[MN15-L] Ba2SO5 in C2: mean electron effective mass = 1.32 electron masses
[DFT-r2SCAN] BaSr3Cu2As2O2 in Pm: mean electron effective mass = 0.92 electron masses
[DFT-r2SCAN] Cu2HgGeS3Se in Cm (remark: doubtful: the gap is so narrow that the bands may be inverted): mean electron effective mass = 0.06 electron masses
[DFT-HSE06] NaInSe2 in R-3m: mean electron effective mass = 0.34 electron masses
[TM] RbKPtTe2 in Imm2: mean electron effective mass = 0.41 electron masses
[r²SCAN+rVV10] scandium sesquiselenide in R-3m: mean electron effective mass = 0.65 electron masses
[SCAN] Al3GaPAs2Sb in P1 (remark: doubtful): mean electron effective mass = 0.21 electron masses
[DFT-PBEsol] Fe2Si7GeAs3P5 in P1: mean electron effective mass = 0.48 electron masses
[DFT (LDA)] Ba4N2HBr in R-3m: mean electron effective mass = 0.83 electron masses
[r²SCAN+D3(BJ)] W2Mo3S5Se5 in Cm (remark: doubtful): mean electron effective mass = 0.67 electron masses
[DFT-PBEsol] Ba2Zr3O8 in C2/m: mean electron effective mass = 1.40 electron masses
[DFT-r2SCAN] SrAc2S2H4 in I4/mmm: mean electron effective mass = 0.83 electron masses
[rev-vdW-DF2] HfSeH2 in R-3m, sheet, 1 layer: mean electron effective mass = 0.92 electron masses
[DFT-PBEsol] BiSbTe2O7 in C2 (remark: doubtful: two programs disagree under PBEsol): mean electron effective mass = 0.97 electron masses
[WC] Al4NPAs2 in I-42m: mean electron effective mass = 0.19 electron masses
[r²SCAN+D3(BJ)] KSnFBr2 in P21/m, sheet, 1 layer: mean electron effective mass = 0.49 electron masses
[WC] Cs2SCl4Br2 in I4/mmm: mean electron effective mass = 0.70 electron masses
[DFT-PBEsol] Rb2K2CdP2 in R-3m: mean electron effective mass = 0.26 electron masses
[HSE06+D3] bismuth(III) telluride in R3m, freestanding sheet, 1L: mean electron effective mass = 0.10 electron masses
[DFT-PBEsol] MgBeZn2O4 in I-42m: mean electron effective mass = 0.29 electron masses
[r²SCAN+D3(BJ)] Hf3S2Se2Te2 in C2: mean electron effective mass = 0.52 electron masses
[DFT-PBEsol] YLuS3 in Cmcm: mean electron effective mass = 0.58 electron masses
[BLYP] LaScTa2O8 in P2 (remark: doubtful): mean electron effective mass = 2.34 electron masses
[DFT-PBEsol] Mg2HgZnTe4 in P3m1: mean electron effective mass = 0.07 electron masses
[rVV10] Sb2STe2 in Pm, sheet, 1 layer: mean electron effective mass = 0.12 electron masses
[TASK] AsSBr in P2_1/m (remark: doubtful): mean electron effective mass = 0.48 electron masses
[DFT-r2SCAN] Ag2CdGeTe3S in P1: mean electron effective mass = 0.08 electron masses
[optB88-vdW] Hf2PtS3Se3 in Cm (remark: doubtful): mean electron effective mass = 0.48 electron masses
[DFT-r2SCAN] InGa4Sb5 in I-4: mean electron effective mass = 0.02 electron masses
[DFT-PBEsol] Al2AsSb in P3m1: mean electron effective mass = 0.20 electron masses
[rSCAN] BeSiAs2 in Pmn2_1: mean electron effective mass = 0.33 electron masses
[r²SCAN+rVV10] NaLiMnI4 in I-4 (remark: doubtful): mean electron effective mass = 3.82 electron masses